Calculated properties

According to HSE06, the Mg–vacancy complex (Mg_Zr–V_O) in baddeleyite (O2Zr) (+1 charge state, spin-1/2, at the O site with 3 Zr neighbors at an average distance of 2.09 Å, near-C1 symmetry) (remark: this charge is never the stable one) has a net spin magnetization summed over all Mg sites of 0.00 electrons, a net spin magnetization summed over all O sites of 1.03 electrons and a net spin magnetization summed over all Zr sites of -0.03 electrons.